First-principles data

We ran DFT (PBEsol) on monoclinic gallium scandium aluminum nitride GaSc2Al2N5 [C2/m] and found that its formation energy from the elements is -1.36 eV atom⁻¹.

We ran revTPSS on monoclinic zirconium tungsten carbide Zr3W3C5 [Cm] (remark: doubtful: it includes the strain energy of another functional's geometry) and found that its formation energy from the elements is -0.56 eV atom⁻¹.

When a neutral hafnium antisite on the tin site (Hf_Sn) in monoclinic hafnium zirconium tin sulfide HfZrSn2S8 [C2/m] (24 atoms per supercell, pure elements as reference) is calculated with DFT (r2SCAN), the E_f is -4.11 eV.

When rhombohedral Lu8C3N [R-3m] is calculated with BEEF-vdW (remark: doubtful: it includes the strain energy of another functional's geometry), the formation energy from the elements is -0.56 eV atom⁻¹.